Computed values

Calculations on a silicon vacancy near the interface between SiO2 and Si0.75Ge0.25(110) strained to the Si lattice (4.5 Å into the Si0.75Ge0.25 from interface 2, at a site bonded to 1 Ge + 3 Si) with r2SCAN (remark: one site in one model; a nearby site is lower; a lower state of another sort isn't counted; a broken-symmetry spin state; the same calculation in HSE06 missed its lab check) yield an effective correlation energy U (charge +1) of 0.30 eV and an effective correlation energy U (charge -1) of 0.36 eV.
With r2SCAN, we obtain for N occupying the oxygen site in amorphous 1:1:2 In-Ga-Zn oxide (at an O site originally bonded to Ga at 1.80 Å, Ga at 1.88 Å, Zn at 1.96 Å) (remark: a learned potential made the glass; not checked against measurements, and a related check on crystals missed; a single hole may be bound too weakly; one site in one model) an effective correlation energy U of 0.68 eV.